DFT results

adsorbate-free Ta (110) facet, surface Ta atom (bonded to 10 Ta, and to N of the adsorbate; level with the adsorbate-free surface's top heavy atom; one of 3 alike) beside the adsorbed product of the step NH2* → NH* + H* (earlier: NH2 is adsorbed alone), adsorption density 0.81 nm⁻² by RPBE ΔSCF on r2SCAN+rVV10 geometries (remark: the product may have lower forms) -> Ta 4f7/2 core-level binding energy (CLBE, Fermi-level reference, aligned to one measured peak) 22.04 eV, ΔBE(Ta 4f7/2) vs. the substrate peak 0.47 eV